DFT results

Re on W's site in amorphous Ru46W28N26, mean over sites by RPBE on r2SCAN geometries (remark: not checked against measurements; a learned potential made the glass; only 2 sites gave a value) → E_sub with μ_Re and μ_W set to the bulk elements 0.65 eV
NiAl(100) slab with one Br atom substituted at the Ni site 4.3 Å below its Al-terminated surface by BEEF-vdW on rescaled rev-vdW-DF2 geometries (remark: the same calculation in rev-vdW-DF2 missed its lab check on pure metals; the clean slab may be magnetic; run without spin, though it may be magnetic) → substitution energy with Br referenced to HBr(g) − ½ H2(g) and Ni to ferromagnetic bulk Ni 4.98 eV
Ag in place of one Ni atom 0.1 Å below the Ni/Si-terminated NiSi(010) surface, axes b < a < c by BEEF-vdW on rescaled rev-vdW-DF2 geometries (remark: the same calculation in rev-vdW-DF2 missed its lab check on pure metals) → substitution energy of Ag for Ni relative to solid Ag and ferromagnetic bulk Ni 0.78 eV, segregation energy E_seg with respect to the same type of site at a depth of 5.0 Å (negative if this site is favoured) -1.72 eV
substitutional In on the Ru site in amorphous Ru70Ta30, mean over sites by r2SCAN (remark: not checked against measurements; a learned potential made the glass) → E_sub with μ_In and μ_Ru set to the bulk elements 0.82 eV
Pd substituting for one Si atom in the outermost layer of the Ru/Si-terminated CsCl-type RuSi(110) surface by BEEF-vdW on rescaled rev-vdW-DF2 geometries (remark: the same calculation in rev-vdW-DF2 missed its lab check on pure metals) → substitution energy of Pd for Si relative to bulk Pd and bulk Si 1.23 eV, segregation energy E_seg with respect to the same type of site at a depth of 4.2 Å (negative if this site is favoured) -1.06 eV
one Pd atom filling a single Ti vacancy 0.8 Å beneath the Si/Ti-terminated (210) facet of TiSi, axes b < c < a by rev-vdW-DF2 (remark: this method missed its lab check on pure metals) → substitution energy of Pd for Ti relative to bulk Pd and bulk Ti 0.82 eV, segregation energy E_seg with respect to the same type of site at a depth of 5.1 Å (negative if this site is favoured) -0.91 eV
substitutional Au on the Ta site in amorphous Ta40W35Si25, mean over sites by r2SCAN (remark: not checked against measurements; a learned potential made the glass; only 2 sites gave a value) → E_sub with μ_Au and μ_Ta set to the bulk elements 1.34 eV
Rh in place of one Ru atom 2.3 Å below the Ru(10-11) surface by RPBE on rescaled rev-vdW-DF2 geometries (remark: the same calculation in rev-vdW-DF2 missed its lab check on pure metals) → substitution energy of Rh for Ru relative to bulk Rh and bulk Ru 0.15 eV, segregation energy E_seg with respect to the same type of site at a depth of 4.4 Å (negative if this site is favoured) 0.17 eV
single I_Al defect in the first atomic layer of RuAl(110) (Al/Ru termination), I relaxes off the site by rev-vdW-DF2 (remark: this method missed its lab check on pure metals) → I_Al defect formation energy with chemical potentials fixed by gas-phase HI minus ½ H2 for I and the elemental solid for Al 0.15 eV, segregation energy E_seg with respect to the same type of site at a depth of 4.2 Å (negative if this site is favoured) -2.90 eV
Sn_Ti in C49-TiSi2(021) (Si termination, site depth 4.2 Å), axes a < c < b by r2SCAN+rVV10 on rescaled rev-vdW-DF2 geometries (remark: the same calculation in rev-vdW-DF2 missed its lab check on pure metals; the real surface would probably be partly covered by its own adatoms) → E_sub (Sn replacing Ti, solid α-Sn and solid Ti references) 6.17 eV
single Pd impurity on a subsurface Co site 4.0 Å deep in ferromagnetic Co(0001) by r2SCAN+rVV10 on rescaled rev-vdW-DF2 geometries (remark: the same calculation in rev-vdW-DF2 missed its lab check on pure metals) → substitution energy of Pd for Co relative to solid Pd and ferromagnetic bulk Co 0.36 eV
Si-terminated MnP-type RhSi(011) surface with one Si atom of its top plane replaced by Pd, axes b < a < c by BEEF-vdW on rescaled rev-vdW-DF2 geometries (remark: the same calculation in rev-vdW-DF2 missed its lab check on pure metals) → substitution energy of Pd for Si relative to bulk Pd and bulk Si 1.53 eV, segregation energy E_seg with respect to the same type of site at a depth of 4.2 Å (negative if this site is favoured) -1.38 eV
substitutional Be on the Ti site in amorphous Ti35Al15N50, mean over sites by PBEsol on r2SCAN geometries (remark: not checked against measurements; a learned potential made the glass) → E_sub with μ_Be and μ_Ti set to the bulk elements 1.63 eV
single Ni_Si substitutional defect in the first atomic layer of tetragonal MoSi2(110) with mixed Mo/Si termination by RPBE on rescaled rev-vdW-DF2 geometries (remark: the same calculation in rev-vdW-DF2 missed its lab check on pure metals) → Ni-for-Si replacement energy (reference states: ferromagnetic solid for Ni, elemental solid for Si) 0.11 eV, segregation energy E_seg with respect to the same type of site at a depth of 4.5 Å (negative if this site is favoured) -1.58 eV
substitutional K on the Ru site in amorphous Ru50Zr50, mean over sites by PBEsol on r2SCAN geometries (remark: not checked against measurements; a learned potential made the glass) → E_sub with μ_K and μ_Ru set to the bulk elements 4.33 eV
substitutional Y on the Ta site in amorphous Ta75Si25, mean over sites by RPBE on r2SCAN geometries (remark: not checked against measurements; a learned potential made the glass) → E_sub with μ_Y and μ_Ta set to the bulk elements 1.82 eV
substitutional Ge on the W site in amorphous W50Si20N30, mean over sites by RPBE on r2SCAN geometries (remark: not checked against measurements; a learned potential made the glass) → E_sub with μ_Ge and μ_W set to the bulk elements 1.36 eV
Sn in place of one Ti atom 2.2 Å below the Ti(0001) surface by BEEF-vdW on rescaled rev-vdW-DF2 geometries (remark: the same calculation in rev-vdW-DF2 missed its lab check on pure metals; magnetic, but relaxed without spin) → E_sub (Sn replacing Ti, solid α-Sn and solid Ti references) -0.55 eV
single Pt-for-Ni substitution in the top atomic plane of a ferromagnetic Ni(100) slab by BEEF-vdW on rescaled rev-vdW-DF2 geometries (remark: the same calculation in rev-vdW-DF2 missed its lab check on pure metals) → substitution energy of Pt for Ni relative to solid Pt and ferromagnetic bulk Ni -0.45 eV, segregation energy E_seg with respect to the same type of site at a depth of 5.2 Å (negative if this site is favoured) -0.32 eV
substitutional Bi on the W site in amorphous W39Si23N38, mean over sites by RPBE on r2SCAN geometries (remark: not checked against measurements; a learned potential made the glass) → E_sub with μ_Bi and μ_W set to the bulk elements 2.59 eV
Pd_Cu defect 3.5 Å beneath the Al-terminated (001) surface of θ-CuAl2 by RPBE on rescaled rev-vdW-DF2 geometries (remark: the same calculation in rev-vdW-DF2 missed its lab check on pure metals) → substitution energy of Pd for Cu relative to bulk Pd and bulk Cu -1.21 eV
one Nb atom filling a single Co vacancy 4.1 Å beneath the Al/Co-terminated (110) facet of CoAl by BEEF-vdW on rescaled rev-vdW-DF2 geometries (remark: the same calculation in rev-vdW-DF2 missed its lab check on pure metals) → substitution energy of Nb for Co relative to solid Nb and ferromagnetic bulk Co 2.68 eV
Mg on Ir's site in amorphous Ir45Ta55, mean over sites by r2SCAN (remark: not checked against measurements; a learned potential made the glass; only 2 sites gave a value) → E_sub with μ_Mg and μ_Ir set to the bulk elements 1.31 eV
Rh substituting for one Ir atom 2.2 Å beneath the stepped Ir(211) surface by r2SCAN+rVV10 on rescaled rev-vdW-DF2 geometries (remark: the same calculation in rev-vdW-DF2 missed its lab check on pure metals) → substitution energy of Rh for Ir relative to bulk Rh and bulk Ir -0.14 eV, segregation energy E_seg with respect to the same type of site at a depth of 4.6 Å (negative if this site is favoured) -0.06 eV